Calculated properties

At the PBEsol level, CrIn2O6 in P-31m, no. 162 (-1.5% uniaxial strain along [0001]) (remark: without LO-TO splitting) shows a highest phonon wavenumber at q = 0 (without LO–TO splitting) of 742 cm⁻¹.